{"compound": "bare TiN(100)", "system": "HfCl4 adsorbed, 1.16 nm² cell, gas at 10 Pa", "method": "transition-state theory on r2SCAN+rVV10", "remark": "not checked against measurements", "log10 θ_mol,eq (fractional, non-reactive) at 250 °C": 0.0}